- CaLaFeSnO6 (Pc): r2SCAN+U shear modulus 81 GPa, Young's modulus 211 GPa
- strontium phosphide SrP (P-62m, #189): r²SCAN shear modulus 29 GPa, Young's modulus 73 GPa
- columbite NiNb2O6: r2SCAN+U shear modulus 76 GPa, Young's modulus 199 GPa
- lutetium magnesium gallium sulfide LuMgGaS4 (Imma, #74): r²SCAN shear modulus 27 GPa, Young's modulus 72 GPa
- alpha″-Cd3As2 (P42/nmc): r2SCAN+rVV10 shear modulus 20 GPa, Young's modulus 53 GPa; vs measured: Cd3As2 (I41/acd): Young's modulus 43.6 GPa (polycrystal, ultrasonic wave velocities)
- Hf3ZrC4 (Pm-3m): PBEsol shear modulus 186 GPa, Young's modulus 445 GPa
- intermetallic BaMg6Ga2 (P4/mmm, #123): r²SCAN shear modulus 25 GPa, Young's modulus 62 GPa
- strontium silver scandium oxide Sr2AgScO4 (P4/mmm, #123): LDA shear modulus 30 GPa, Young's modulus 82 GPa
- intermetallic LiPdSn2 (R3m, #160): r2SCAN+rVV10 shear modulus 24 GPa, Young's modulus 64 GPa
- CaLaFeCrO6 (Pc, #7): r²SCAN shear modulus 89 GPa, Young's modulus 229 GPa
- CdSbAs (P3m1, #156): r2SCAN+rVV10 shear modulus 23 GPa, Young's modulus 61 GPa
- magnesium chromium oxide MgCrO4 (C2/m, #12): r²SCAN shear modulus 43 GPa, Young's modulus 112 GPa